First-principles data

Calculations on Na/Ga2AsSb (001) with r2SCAN with HSE06 band edges (remark: this method failed a lab check: a barrier's change between two contacts on one III–V crystal; this method failed a lab check: a barrier's change between two nitrides or other such compounds on Si or Ge) yield an n-type barrier height of 0.01 eV and a p-type barrier height of 0.40 eV. Calculations on Lu3Si5/Ga2AsSb (110) with r2SCAN with HSE06 band edges (remark: this method failed a lab check: a barrier's change between two contacts on one III–V crystal; this method failed a lab check: a barrier's change between two nitrides or other such compounds on Si or Ge) yield an n-type barrier height of -0.03 eV and a p-type barrier height of 0.44 eV. Calculations on NbO/InAlAs2 (001) with r2SCAN with HSE06 band edges (remark: this method failed its lab check) yield an n-type barrier height of 0.49 eV and a p-type barrier height of 0.87 eV. With r2SCAN+rVV10 with HSE06 band edges, we obtain for monolayer WS2 on PtTe2 (remark: this method failed a lab check: a barrier's change between two contacts, against spectra) an n-type barrier height of 0.627 eV and a p-type barrier height of 1.439 eV. Calculations on the interface between Pb (111) and polar orthorhombic hafnia-type ZrO2 (110) with r2SCAN+rVV10 with HSE06 band edges yield an n-type barrier height of 2.04 eV. With r2SCAN+rVV10 with HSE06 band edges, we obtain for the TiSb2 (110)/LiTaO3 (11-20) interface (remark: this method failed a lab check: a barrier's change between two metals on one substrate) an n-type barrier height of 0.72 eV and a p-type barrier height of 4.53 eV. With r2SCAN+rVV10 with HSE06 band edges, we obtain for the Sb (0001)/GaSb (111)A interface (remark: this method failed a lab check: a barrier's change between two metals on one substrate) an n-type barrier height of 0.66 eV and a p-type barrier height of -0.04 eV. Experimentally, Sb on GaSb has a Schottky barrier for electrons of 0.42 eV (300 K, n-type, highest reported value). Calculations on the ZrSi2 (010)/HfO2 (010) [Pbca] interface with r2SCAN+rVV10 with HSE06 band edges (remark: this method failed a lab check: a barrier's change between two metals on one substrate) yield an n-type barrier height of 1.49 eV and a p-type barrier height of 4.52 eV. Calculations on the interface between Cd (0001) and GaPO4 (01−12) with r2SCAN+rVV10 with HSE06 band edges yield an n-type barrier height of 2.35 eV. With r2SCAN with HSE06 band edges, we obtain for VRh/6H-SiC (000-1) (remark: this method failed its lab check) an n-type barrier height of 1.31 eV and a p-type barrier height of 1.59 eV. Calculations on Ag(001) on SiC(10−10) (4H structure) with r2SCAN+rVV10 with HSE06 band edges yield an n-type barrier height of 1.81 eV. In the lab, Ag on SiC (15R) shows a Schottky barrier for electrons of 1.45 eV (single crystal, n-type, terraced surface). With r2SCAN+rVV10 with HSE06 band edges, we obtain for monolayer ZrS2 in contact with NiTe2 (remark: this method failed a lab check: a barrier's change between two contacts, against spectra) an n-type barrier height of 0.296 eV and a p-type barrier height of 1.69 eV. Calculations on Cmcm V2B3(010) on Cmce Ta3I7(001) with r2SCAN+rVV10 with HSE06 band edges (remark: this method failed a lab check: a barrier's change between two metals on one substrate) yield an n-type barrier height of 0.51 eV and a p-type barrier height of 0.74 eV. With r2SCAN with HSE06 band edges, we obtain for ErAu/SiGe (110) (remark: this method failed its lab check; 4f levels left out) an n-type barrier height of 0.62 eV and a p-type barrier height of 0.41 eV. Calculations on the interface between Ag (111) and Zr-terminated CaZrO3 (010) with r2SCAN+rVV10 with HSE06 band edges yield an n-type barrier height of 2.35 eV. With r2SCAN+rVV10 with HSE06 band edges, we obtain for the ZrGe (110)/Zn2V2O7 (021) interface (remark: this method failed a lab check: a barrier's change between two metals on one substrate) an n-type barrier height of 0.27 eV and a p-type barrier height of 3.19 eV.